{"compound": "SeOCl2", "space_group": "P21/c", "method": "r2SCAN+rVV10", "nearest-neighbour bond length d(Se–O) [Å]": 1.62, "nearest-neighbour bond length d(Se–Cl) [Å]": 2.21}
{"compound": "La₃Pt₄In₄", "space_group": "Immm", "method": "r2SCAN meta-GGA", "nearest-neighbour bond length d(Pt–In) [Å]": 2.75, "nearest-neighbour bond length d(La–Pt) [Å]": 3.11}